[r²SCAN] CaCu₃Ga₄ (P4/mmm, no. 123): CIELAB lightness L* = 87, redness (a*) = -4, color parameter b* = 8, chroma in the CIE L*a*b* colour space = 9
[r²SCAN] YBiO2Se (P21/m): r2SCAN band gap without spin-orbit coupling = 2.44 eV
[r²SCAN] AuGeP (R3m, no. 160): P 3p orbital occupancy per atom = 3.6, P 3p-band center vs. VBM (occupied states) = -3.44 eV
[r²SCAN] Mg2Pd5Bi (Pbam): reflectance at 450 nm = 56 %, reflectance at 550 nm = 64 %, reflectance at 633 nm = 65 %, reflectance at 650 nm = 65 %
[r2SCAN+rVV10] Rh₃SBr₇ (P3m1, no. 156): formation energy from the elements = -0.55 eV atom⁻¹
[r2SCAN+rVV10] C₂₁H₁₆OS (P1̄, no. 2): formation energy from the elements = -0.02 eV atom⁻¹
[r²SCAN] YbAgGe (P6̄2m, no. 189): average atomic basin volume of ytterbium from Bader analysis = 16.4 Å3, average atomic basin volume of silver from Bader analysis = 21.3 Å3, average atomic basin volume of germanium from Bader analysis = 24.1 Å3
[r²SCAN] double perovskite LiSm₂OsO₆: Sm 5d orbital occupancy per atom = 1.2, Sm 5d-band center vs. VBM (occupied states) = -4.16 eV, Os 5d orbital occupancy per atom = 5.3, Os 5d-band center vs. VBM (occupied states) = -4.53 eV, O 2p orbital occupancy per atom = 4.9, O 2p-band center vs. VBM (occupied states) = -3.59 eV
[HSE06] C₈H₂₄Cl₂N₄ (P2₁/c, no. 14): theoretical smallest direct gap = 6.78 eV, theoretical band gap with SOC = 6.77 eV
[r2SCAN+U] CsFeF₄ (Pmma, no. 51): mean local plus induced spin moment per Fe atom = 5 μB
[r²SCAN] CsGeON (Pca21): mean atomic volume = 18.6 Å^3/atom
[r2SCAN+rVV10] ordered Cs₀.₅Rb₁.₅O (Pn3̄m, no. 224): main component Vzz of the EFG tensor at Cs = 0.00 ×10²¹ V/m², main component Vzz of the EFG tensor at Rb = -0.56 ×10²¹ V/m², EFG asymmetry (Rb) = 0.00, modulus of the rubidium nuclear quadrupole coupling e²Qq/h = 1.79 MHz, max. NQR freq. (Rb) = 0.897 MHz, main component Vzz of the EFG tensor at O = -1.36 ×10²¹ V/m²
[r²SCAN] Mg₂Zn₃Al₂ (C2/m, no. 12): modulus of the aluminum nuclear quadrupole coupling e²Qq/h = 1.57 MHz, max. NQR freq. (Al) = 0.440 MHz
[r2SCAN+rVV10] Na5AgI6 (C2/m): shortest Ag–I bond length = 3.08 Å, shortest Na–I bond length = 3.16 Å
[r2SCAN shifted to the HSE06 gap] KNO₂ (P2₁/c, no. 14): principal refractive index at 589 nm (axis inclined 32° to c) = 1.37, index of refraction for b-polarized light (589 nm) = 1.51, principal refractive index at 589 nm (49° from a) = 1.65; vs observed: KNO2 (R-3m): refractive index = 1.466 (at 589 nm, in the basal plane)
[r²SCAN] Cr₆NiRh₅ (Immm, no. 71): ρλ along the worst axis = 10.3 ×10⁻¹⁶ Ω m²